Computed values

## ordered CdSe₀.₂₅Te₀.₇₅ (space group Pm)
r²SCAN+SOC results
calculated band gap: 0.7 eV

## MgAg2SiTe4 (space group I-42m)
HSE06 results
calculated band gap: 1.4 eV

## In₄BNP₄ (space group R3m), on the lattice of Ga4BNP4
r²SCAN results
calculated band gap: 0.0 eV

## SrGeTa₂O₈ (space group C2/m), on the lattice of SrGeV2O8
r²SCAN results
calculated band gap: 4.9 eV

## SiSeH₂ (space group Cm), on the lattice of SiSH2
DSH results
calculated band gap: 2.5 eV

## Sn₂ZnCa₃ (space group P4/mmm)
HSE06 results
calculated band gap: 0.0 eV

## ordered GaP₀.₅Sb₀.₅ (space group R3m)
vdW-DF-cx results
calculated band gap: 0.0 eV

## SrTeF₆ (space group C2/m)
PBEsol+D3(BJ) results
calculated band gap: 4.4 eV